crystal	symmetry	system	functional	result	measured
La₃Co₂Ga₃	Cmcm, #63	no spin	r2SCAN meta-GGA	volumetric mass density 7.29 g/cc; cohesive energy per atom 4.08 eV per atom; density of states at the Fermi level 0.968 per eV per atom	-
ZrTiC	R3m, #160	-	r2SCAN meta-GGA	volumetric mass density 5.51 g/cc; decomposition energy ΔE_d (compound minus competing phases) 60 meV/atom; cohesive energy per atom 6.68 eV per atom; density of states at the Fermi level 0.59 per eV per atom	-
LuNiGa	Pnma, #62	-	r2SCAN meta-GGA	volumetric mass density 10.01 g/cc; decomposition energy ΔE_d (compound minus competing phases) -33 meV/atom; cohesive energy per atom 4.61 eV per atom; density of states at the Fermi level 0.55 per eV per atom	-
Na₃MoO₄	Pmn2₁, #31	-	r²SCAN+U+rVV10	volumetric mass density 3.39 g/cc; decomposition energy ΔE_d (compound minus competing phases) 72 meV/atom	-
ErMnAl	Imma, #74	-	r2SCAN meta-GGA	volumetric mass density 7.09 g/cc; decomposition energy ΔE_d (compound minus competing phases) -17 meV/atom; density of states at the Fermi level 0.77 per eV per atom	-
LiSiB	P6₃mc, #186	-	r2SCAN meta-GGA	volumetric mass density 2.45 g/cc; decomposition energy ΔE_d (compound minus competing phases) 110 meV/atom; cohesive energy per atom 4.24 eV per atom	-
CaMnFeGe₂	I-4m2, #119	-	r2SCAN meta-GGA	volumetric mass density 5.47 g/cc; decomposition energy ΔE_d (compound minus competing phases) 54 meV/atom; cohesive energy per atom 3.93 eV per atom; density of states at the Fermi level 0.24 per eV per atom	-
CrVSe₂Cl₂	Pmm2, #25	-	r²SCAN+rVV10	volumetric mass density 4.26 g/cc; decomposition energy ΔE_d (compound minus competing phases) 53 meV/atom; cohesive energy per atom 3.99 eV per atom	-
inverse Heusler Fe₂CoSi	F-43m, #216	-	GGA-PBEsol	volumetric mass density 7.79 g/cc; decomposition energy ΔE_d (compound minus competing phases) -6 meV/atom; density of states at the Fermi level 0.38 per eV per atom	-
Zr₂NiGe	P2₁/m, #11	-	r2SCAN meta-GGA	volumetric mass density 7.27 g/cc; decomposition energy ΔE_d (compound minus competing phases) 44 meV/atom; cohesive energy per atom 5.68 eV per atom; density of states at the Fermi level 0.79 per eV per atom	-
SrV4O9	P4/n	-	r²SCAN+U	volumetric mass density 3.89 g/cc; decomposition energy ΔE_d (compound minus competing phases) 17 meV/atom	-
orthorhombic CaVO3	Pnma	-	r²SCAN+U	volumetric mass density 4.29 g/cc; decomposition energy ΔE_d (compound minus competing phases) -3 meV/atom	density 4.291 g/cm³ (perovskite type, X-ray cell volume)
V2Cu3Sb4	P63/mmc	-	r2SCAN meta-GGA	volumetric mass density 7.73 g/cc; decomposition energy ΔE_d (compound minus competing phases) 37 meV/atom; cohesive energy per atom 3.56 eV per atom; density of states at the Fermi level 0.28 per eV per atom	-
NdVGe₃	P6₃/mmc, #194	-	r2SCAN meta-GGA	volumetric mass density 7.14 g/cc; decomposition energy ΔE_d (compound minus competing phases) -3 meV/atom; density of states at the Fermi level 0.15 per eV per atom	-
CuCd₂AlSe₄	Cm, #8	-	r2SCAN meta-GGA	volumetric mass density 5.22 g/cc; decomposition energy ΔE_d (compound minus competing phases) 60 meV/atom; cohesive energy per atom 3.17 eV per atom	-
Li₃CuO₃	P4₂/mnm, #136	no spin	r²SCAN+U	volumetric mass density 3.29 g/cc	Li3CuO3 (Li3AuO3 type, P42/mnm): density 3.17 g/cm³ (powder)